Calculated properties

Crystal  Symmetry  System  measured  Theory  Result
(11-20) ordered In0.5Al0.5As0.5Sb0.5 surface  P3m1, no. 156  6.5-Å-thick slab  -  DFT-r2SCAN  ionization energy 5.26 eV
cubic tin(IV) oxide  Pa-3, no. 205  -  SnO2 (P42/mnm): band gap = 3.5 eV (approximate)  DD-r2SCANH  calculated largest E_g near the Fermi energy 3.033 eV; calculated occupied-unoccupied gap 3.033 eV